[optB86b-vdW] PdAu2In (space group I-4m2, #119): density of states within about 0.2 eV of the Fermi level = 0.396 states/eV per atom, mean Fermi velocity = 8.669 10⁵ m/s
[BEEF-vdW] Sn3Ge13 (space group Cm, #8), neutral vacant tin site (site 3 of 3), 48-atom simulation cell, Sn-rich chemical potentials (remark: doubtful: it includes the strain energy of another functional's geometry): defect formation energy = 0.28 eV